Compound & System & Method & Remark & Result \\
\hline
thermal-mode ALD of Mo3Si, step 1 MoF5, step 2 SiH4, step 3 H2, on the Si-terminated Mo3Si(110) growth surface & doses: 10 Pa for 2 s then 100 Pa for 10 s then 100 Pa for 10 s, with 5 s purges & a mean-field microkinetic model on optB88-vdW//rev-vdW-DF2 (worse than guessing on published processes) & this model missed its lab check; growth from the precursor alone may be false; some by-products' volatility is assumed; saturation is unsure, as dense layers rebuild the surface; self-limited growth, off the film's composition & net Mo growth per cycle (100 °C) 2.5 atoms/nm²; net Si growth per cycle (100 °C) 5.1 atoms/nm² \\
thermal ALD of Mo on Mo(111) from MoO2Cl2, then N2H4 & doses: 10 Pa for 2 s then 100 Pa for 10 s, with 5 s purges & a mean-field microkinetic model on rev-vdW-DF2 (worse than guessing on published processes) & this model missed its lab check; saturation is unsure, as dense layers rebuild the surface; no growth of Mo, with solid MoO2 favoured; that may be false, as this functional puts deposition too far uphill & net Mo growth per cycle (300 °C) 0.00 atoms/nm²; net Mo growth per cycle (400 °C) 0.00 atoms/nm² \\
thermal ALD of MoSi2 on Si-terminated tetragonal MoSi2(112) from MoI4, then SiH4, then H2 & doses: 10 Pa for 2 s then 100 Pa for 10 s then 100 Pa for 10 s, with 5 s purges & a mean-field microkinetic model on optB88-vdW//rev-vdW-DF2 (worse than guessing on published processes) & this model missed its lab check; growth from the precursor alone may be false; saturation is unsure, as dense layers rebuild the surface; no growth of MoSi2; that may be false, as this functional puts deposition too far uphill & net Mo growth per cycle (200 °C) 0.081 atoms/nm²; net Si growth per cycle (200 °C) 0.027 atoms/nm² \\